formula & symmetry & functional & remark & energy of mixing from VB and NbB in the Fm-3m structure [meV/atom] \\
\hline
NbV$_{2}$B$_{3}$ & I4/mmm & PET-OMat-S (machine-learned potential) & doubtful: the cell and its end members may not have kept one structure & 65.06 \\